| compound | space group | case | method | remark | result | experiment |
|---|---|---|---|---|---|---|
| PdIrSi | #189 | - | PET-OMat-S (machine-learned potential) | - | polycrystalline shear modulus in the Voigt-Reuss-Hill approximation 49.09 GPa; polycrystalline Young's modulus (Hill) 136.7 GPa; C11 285.1 GPa; C12 236.4 GPa; C13 163.2 GPa; C33 242.4 GPa | - |
| Ta3VO10 | #6 | biaxial ε∥ = +0.8%, (001) plane | SevenNet-l3i5 (machine-learned potential) | doubtful: the cells may differ in a second way, such as a distortion that only some of them made, so their differences needn't come from the stated change | strain energy 2.145 meV atom⁻¹; average in-plane normal stress (+ tensile, − compressive) 2.259 GPa | - |
| Pt4PbBi2Sb | #25 | biaxial ε∥ = -1.5%, (001) plane | DFT (PBE) | - | computed E_gap 0.00 eV | - |
| Mo3SnTe8 | - | free-standing 2D crystal, under an in-plane biaxial strain of -1.2% | PBE+D3(BJ) | doubtful | workfunction 4.46 eV | - |
| NiAg3 | #221 | - | r²SCAN+rVV10 | - | Fermi velocity averaged over the Fermi surface 4.790 10⁵ m/s | - |
| TlBiCr2O6 | #25 | - | hybrid DFT (HSE06) | - | computed E_gap 0.00 eV | - |
| Ge3Si3N8 | P-6 | +1% uniaxial strain along [0001] | DFT (PBE) | - | computed direct gap Eg,dir 3.230 eV | - |
| W2MoO9 | Cmmm | -1.5% biaxial strain in the (001) plane | DFT (r2SCAN) | - | volume per atom 14.6 Å3/atom | - |
| SnGe3SeTe3 | #8 | biaxial ε∥ = -1%, (001) plane | DFT-LDA | doubtful: the gap is so narrow that the bands may be crossed or inverted | computed direct gap Eg,dir 0.394 eV | - |
| HfNi2Si2 | #139 | biaxial ε∥ = +0.8%, (001) plane | DFT (PBE) | - | lattice strain perpendicular to the (001) planes -0.832 % | - |
| SnZnO2 | #99 | - | PBE+D3(BJ) | - | lowest zone-center optical phonon frequency (negative if imaginary) 144.5 1/cm; ε∞ (isotropic average) 6.177; directionally averaged long-wavelength refractive index 2.485 | - |
| Ru4SiGe3 | #146 | - | r²SCAN+rVV10 | - | computed direct gap Eg,dir 0.295 eV | - |
| CoAl2O4 | Fd-3m | - | DFT (r2SCAN) | not the ground state | ρ_calc 4.440 g/cc; average distance from each atom to its closest neighbor 1.918 Å; unit-cell edge length a 8.089 Å; mean bond length between the Al site and its 6 nearest neighbours 1.913 Å | density 4370 kg/m³ (291 K), a = 8.106 Å (spinel) |
| 8H-zinc monosulfide | - | biaxial ε∥ = +2.4%, (0001) plane | DFT (r2SCAN) | - | electron band mass 0.19 m0 | unstrained ZnS (hexagonal (C6v)): electron mass 0.28 m_e (single crystal) |
| L12 TiZn3 | - | - | DFT (PBE) | - | density of electronic states g(E) within roughly 0.2 eV on either side of the Fermi level 0.808 states/eV per atom; Fermi velocity averaged over the Fermi surface 3.543 10⁵ m/s; polycrystalline shear modulus in the Voigt-Reuss-Hill approximation 44.26 GPa; polycrystalline Young's modulus (Hill) 115.7 GPa; C11 126.2 GPa; C12 86.52 GPa | - |
| Ru3Co2Ni | #123 | - | SevenNet-l3i5 (machine-learned potential) | - | bulk modulus 225 GPa | - |